Relaxed structures from a DFT study of an extra F atom in amorphous Ti35Al15N50

They can include metastable forms, forms that only their symmetry keeps from distorting, and reference structures, such as a clean host or a free molecule. Many lattices were held, and may come from another functional. Learned potentials proposed many of the starting structures, and made any amorphous part.

A cell of the glass with one added F atom (18 Al, 1 F, 60 N and 42 Ti atoms), relaxed in r2SCAN:
121
Lattice="10.9604 0.0214 -0.0928 0.0251 11.1713 -0.1283 -0.0965 -0.1298 11.0848" pbc="T T T"
Al 9.055 9.376 0.057
Ti 7.637 7.009 0.234
N 3.234 3.545 0.269
Ti 4.19 11.018 0.296
Al 10.417 4.867 0.544
N 10.847 1.256 0.634
N 6.022 3.993 0.568
N 10.893 9.232 0.58
Ti 6.952 0.367 0.69
Ti 1.935 1.861 0.675
N 5.746 9.783 0.691
N 9.216 6.169 1.14
Ti 4.798 7.869 1.088
N 2.489 0.05 1.314
Ti 1.895 9.292 1.369
N 7.98 2.055 1.49
N 4.005 5.947 1.524
N 8.579 10.596 1.458
N 5.169 1.227 1.555
Ti 10.584 10.931 1.713
Al 9.806 2.288 1.794
N 1.022 7.282 1.824
Ti 7.179 9.168 1.888
N 10.427 3.958 2.181
Ti 3.211 4.088 2.178
N 6.457 7.352 2.176
Ti 10.062 7.664 2.225
Ti 6.286 2.823 2.299
N 3.571 8.638 2.545
N 1.933 2.491 2.586
Ti 2.63 6.817 2.609
Ti 5.747 5.607 2.716
Al 9.073 5.148 2.755
Al 2.268 0.72 3.098
N 7.383 4.462 3.061
Ti 8.052 0.697 3.201
N 1.085 10.377 3.216
Al 5.279 0.398 3.271
N 9.925 1.175 3.311
N 4.676 3.805 3.355
Al 0.854 3.679 3.521
N 6.338 10.052 3.511
N 2.063 5.158 3.652
N 9.27 8.877 3.721
N 10.105 6.309 3.819
Ti 5.16 8.348 3.915
N 6.461 1.739 4.072
Ti 2.437 9.128 4.129
N 3.734 0.769 4.25
N 4.945 6.345 4.394
Al 10.773 9.839 4.465
Al 7.766 9.518 4.642
Ti 0.936 6.566 4.836
Ti 4.646 2.67 4.87
Ti 7.392 3.7 4.877
Al 3.466 5.324 4.923
Al 10.175 1.606 5.089
N 0.408 3.082 5.248
N 0.96 8.471 5.238
Ti 9.045 7.207 5.318
N 8.272 11.115 5.336
N 8.138 5.465 5.528
N 3.914 9.259 5.479
N 6.899 8.157 5.56
N 8.732 2.613 5.808
Ti 6.4 6.286 5.788
Al 3.755 -0.005 5.936
N 10.845 0.023 5.907
Ti 6.858 1.164 5.962
Ti 9.844 4.51 5.999
N 3.382 3.777 6.059
N 6.048 3.154 6.241
N 2.655 6.429 6.237
N 10.764 6.237 6.393
Ti 1.779 2.798 6.575
N 5.416 0.084 6.719
Al 3.055 8.141 6.696
N 9.369 8.771 6.723
Ti 5.727 9.234 6.859
N 2.464 0.889 7.012
Ti 9.317 10.759 6.965
Ti 0.175 8.008 7.127
Al 1.118 10.848 7.245
Al 2.809 5.08 7.414
N 6.09 5.765 7.572
Ti 8.352 2.768 7.786
N 1.821 9.145 7.779
N 1.281 4.158 7.87
N 9.305 4.476 7.892
Ti 5.417 3.698 7.993
N 4.437 8.176 8.068
N 6.996 9.778 8.286
Ti 10.777 5.581 8.413
N 9.333 1.334 8.512
Al 7.739 5.458 8.519
Ti 8.743 8.433 8.633
Ti 5.522 0.459 8.7
Al 4.94 6.553 8.735
N 4.353 2.212 8.872
Ti 2.867 0.999 9.007
N 7.05 3.739 8.995
N 3.778 5.077 8.997
N 10.736 7.545 8.982
Al 3.149 9.032 9.127
Ti 7.964 0.051 9.356
N 9.589 10.09 9.444
N 4.102 10.564 9.42
Ti 0.49 9.37 9.536
Ti 10.768 0.888 9.719
N 1.362 2.045 9.778
Ti 1.978 3.934 9.786
Ti 5.997 8.982 9.923
N 6.573 1.384 10.132
N 5.568 6.918 10.449
N 0.639 5.168 10.466
N 2.185 8.416 10.563
F 9.363 3.569 10.707
Ti 7.415 2.934 10.847
Ti 4.764 2.245 10.898
Ti 0.636 7.193 10.889
Ti 4.529 5.027 10.977
